Computed values

Formula; Space group; System; Theory; Remark; Result
Ni3Pt; P63/mmc, no. 194; -; MACE-MPA-0 (machine-learned potential); -; energy of formation -0.05 eV per atom
Ir3ZnGa2; P4/mmm, no. 123; Cd atom occupying a Zn lattice site, 1 of 4 replaced; DFT (r2SCAN); -; substitution energy 1.22 eV
hexagonal LaH3O3; P63/m, no. 176; neutral interstitial Li, cell size N_atoms = 28; r2SCAN+D4; -; "net spin moment of the cell 1 μB; largest spin moment on one atom 0.027 μB"
La6Sn2NO; Fm-3m, no. 225; -; DFT (r2SCAN); -; lattice constant a 10.16 Å
Ti6AuAs2; P-62m; (10-10) surface, 12.1 Å film; DFT (PBEsol); -; density of states within about 0.2 eV of the Fermi level 1.242 states/eV per atom
Zr2Sn3Se10; C2/m, no. 12; -; r2SCAN+D3(BJ); -; energy of formation -0.88 eV per atom
NbMn4P2; P42/mnm; (001) surface, 7.2 Å film; DFT (PBEsol); -; density of states within about 0.4 eV of the Fermi level 1.137 states/eV per atom
(101)-oriented Hf4IrAs surface; P4/mcc, no. 124; 8.4 Å slab; DFT (r2SCAN); -; density of states within about 0.2 eV of the Fermi level 0.829 states/eV per atom
Ti3Ru2; P4/mmm; (110) surface, 6.5 Å film; r2SCAN+D3(BJ)-ATM; -; calculated band gap 0.00 eV
Ga2SeS; R-3m, no. 166; neutral S vacancy defect, 32-atom host supercell, chemical potentials taken from the elemental phases; MACE-MPA-0 (machine-learned potential); doubtful: it includes the strain energy of another functional's geometry; defect formation energy 2.65 eV
RhPt2Zn; I4/mmm; -; PET-OMat-S (machine-learned potential); without LO-TO splitting; top optical phonon 206 cm⁻¹
TaCoNiSi3; R3m, no. 160; -; MACE-MPA-0 (machine-learned potential); -; volume 14.3 Å³ per atom
YIrGe; Pnma, no. 62; neutral Ge vacancy defect, cell size N_atoms = 24; BEEF-vdW; -; density of states within about 0.4 eV of the Fermi level 0.526 states/eV per atom
BaUO4; Pbcm, no. 57; neutral interstitial F, 24-atom host supercell, chemical potentials taken from the elemental phases; SOGGA11; doubtful: it includes the strain energy of another functional's geometry; defect formation energy 0.07 eV
CdZn2STe2; P3m1; -; r2SCAN+SOC; -; hole mass (harmonic mean over directions) 0.210 m_e
BaAgSbSe3; P21/m, no. 11; Bi atom occupying a Sb lattice site, 1 of 4 replaced; DD-PBE0; -; "calculated widest gap near the Fermi level 1.206 eV; calculated gap between filled and empty levels 1.206 eV"
MgAg2TiS4; I-4; P substituting for S, 1 in 16; DFT-LDA; doubtful: it includes the strain energy of another functional's geometry; substitution energy 2.46 eV
CaPtP; P63/mmc; -; hybrid DFT (HSE06); doubtful: it includes the strain energy of another functional's geometry; energy of formation -1.22 eV per atom
Sn3Ge7C2; Cm, no. 8; Si atom occupying a Sn lattice site (site 1 of 3), 1 of 9 replaced; DFT (PBEsol); -; density of states within about 0.4 eV of the Fermi level 0.178 states/eV per atom
Cs2AgCuO4; Amm2, no. 38; -; DFT (PBEsol); -; calculated band gap 1.00 eV
HfNbAg; -; (100) film, approximately 8 Å thick, with Li on the outermost Ag sites; DFT (r2SCAN); -; calculated band gap 0.00 eV
HfSn2PtSe8; Cm, no. 8; sheet, layer count 1; r2SCAN+D3(BJ); -; cleavage energy 0.32 J/m²
Au3Al2; R-3m, no. 166; -; DFT (r2SCAN); -; "lattice constant a 3.095 Å; lattice constant c 30.73 Å"
NbCr; Pm-3m; neutral Cr-on-Nb antisite, 32-atom cell; hybrid DFT (HSE06); -; density of states within about 0.4 eV of the Fermi level 0.793 states/eV per atom